Calculated properties

* P21/c monoclinic phase of Hf0.5Zr0.5O2 with Cr dopants at 18.8% of cation sites and charge-neutralizing O vacancies at 4.69% of sites, stress-free, one quasi-random Hf13Zr13Cr6O61 cell: HSE06 on r²SCAN+rVV10 geometries (remark: not checked against measurements) HOMO energy relative to the polar Pca2_1 phase, anion-aligned -0.09 eV, conduction band minimum relative to that of the polar Pca21 phase (aligned at the anions) -0.38 eV